{"compound": "monocation [Co(C6H12NO4)(H2O)2]⁺ in water solution", "system": "distorted octahedral, quartet, ligand bound by 2 alcohol OH, 1 amine N and 1 carboxyl O, protonated at coordinated alcohol O ×2; ligand, in any protonation state: bicinate", "method": "ωB97M-V/SMD//B3LYP-D4 with no outer waters", "HOMO level [eV]": -9.247, "LUMO level (possibly a diffuse orbital) [eV]": 0.611, "solvation energy ΔE_solv in implicit solvent [kJ mol⁻¹]": -359.9, "electric dipole moment with respect to the center of mass [D]": 15.08}
{"compound": "first transition state in aqueous cleavage of the Si-O bond of Si(CH3)2(OH)-OSi(OH)3 (cluster model of a low-k organosilicate) by H2PO4⁻", "system": "3 further explicit waters, etchant at 1 mol/L, associative path; at this point: Si-O forms and H transfer", "method": "B3LYP-D4/C-PCM", "length of the Si–O bond to the leaving group [Å]": 1.729, "magnitude of the imaginary wavenumber [cm-1]": 226, "internuclear distance of the nascent Si–O bond [Å]": 2.115, "attack angle relative to the bond to the leaving group [°]": 171}
{"compound": "monoclinic ZrO2", "space_group": "P21/c", "system": "Nb on Zr's site next to Si on Zr's site, charge -1, spin 1, about C1 symmetry, nucleus: O with 3 Zr at 2.15 to 2.22 Å and 1 Nb at 2.30 Å, 2.3 Å from the atom with the most spin", "method": "HSE06", "¹⁷O HFC principal value A_ii (lowest in magnitude) [MHz]": 0.84, "¹⁷O HFC principal value A_ii (second largest in magnitude) [MHz]": 1.02, "oxygen-17 hyperfine interaction tensor eigenvalue farthest from zero [MHz]": 3.95, "core spin-polarisation contribution to A_iso(¹⁷O) [MHz]": 0.41}
{"compound": "surface Al–CH3CH(CH2)CH3 bond scission, Al(CH3CH(CH2)CH3)3Br* → Al(CH3CH(CH2)CH3)2Br* + CH3CH(CH2)CH3*, on the Al-terminated (110) surface of D023 ZrAl3", "method": "RPBE//rev-vdW-DF2", "remark": "this method puts whole depositions too far uphill", "energy change of the surface reaction, each species adsorbed on its own [eV]": -0.38}
{"compound": "Ta diffusion along the Σ5 (310)[001] symmetric tilt grain boundary in fcc Rh", "method": "RPBE", "remark": "the same calculation in r2SCAN missed its lab check", "activation energy for diffusion along [001] (including any defect formation energy) [eV]": 1.55, "activation energy for diffusion along [1-30] (including any defect formation energy) [eV]": 1.68, "activation energy in the easiest direction minus the bulk value [eV]": -1.90, "lowest grain-boundary diffusion activation energy relative to bulk, including the segregation energy [eV]": -2.10}
{"compound": "anatase TiO2", "space_group": "I41/amd", "system": "Be migration by the interstitial mechanism, path: the lowest for long-range travel, charge +2", "method": "r²SCAN", "remark": "not checked against measurements", "lowest eigenvalue of the saddle-point elastic dipole tensor relative to the orientation-averaged ground state (positive for lattice expansion) [eV]": -3.4, "middle eigenvalue of ΔP = P_saddle − ⟨P_ground state⟩, with ⟨ ⟩ the average over orientations (positive for lattice expansion) [eV]": 2.2, "highest principal value of the activation elastic dipole tensor (saddle point minus orientation-averaged ground state, positive for expansion) [eV]": 7.7}
{"compound": "free-standing 4-cation-layer (10-10) slab of hexagonal P-3m1 La2O3", "system": "indexed on a 3.9 × 3.9 × 6.1 Å cell, 2×1 cell, with 2 HF taken up on each face per 48 Å² cell", "method": "one-shot HSE06 on r2SCAN+rVV10 orbitals and geometries", "remark": "not checked against measurements", "specific surface energy (mean of both faces, relative to the crystal and free HF at 0 K) [J m-2]": -0.60, "ΔE with bulk hexagonal (P-3m1) and free HF at 0 K as references [meV per cation]": -222.4}
{"compound": "abstraction saddle point of the gas-phase reaction SiH(CH3)3 + CF3 → Si(CH3)3 + CHF3", "system": "doublet path", "method": "ωB97X-D3(BJ)", "breaking Si–H bond length [Å]": 1.63, "breaking-bond Si-H MBO": 0.64, "distance between the C and H atoms of the bond being made [Å]": 1.57, "MBO of the forming C–H bond": 0.33}